Calculated properties

compound & system & functional & remark & C_Q (e²qQ/h) of ¹⁷O [MHz] & electric field gradient asymmetry parameter \\
\hline
InGaZnO$_{4}$ in the amorphous state & O atom (bonded to 2 In and 2 Zn; 3.09 Å from the defect) at an O vacancy (charge +2; the missing O was bonded to 2 In and 2 Zn; nearest metals Zn at 2.2 Å, In at 2.3 Å, In at 2.4 Å, Zn at 2.5 Å and Zn at 3.4 Å) & r²SCAN & such values missed their lab check; a learned potential made the glass & -2.92 & 0.76 \\